First-principles data

| compound | symmetry | case | functional | volume [Å3/atom] |
|---|---|---|---|---|
| Ta-Nb-Cu-Al compound TaNbCu3Al3 | P4mm | -1.5% isotropic strain within the (001) plane | PET-OMAD-S (machine-learned potential) | 14.3 |